Calculated properties

Compound; Case; Functional; Bader charge of the reacting H atom at the transition state [e]
bare IrO2(110); "etch step *OH + *OH → *O + H2O(g) (H2O forming from OH and a neighbouring OH; once the site has reacted with 2 HCl), 1.20 nm² cell"; r²SCAN+rVV10; 0.62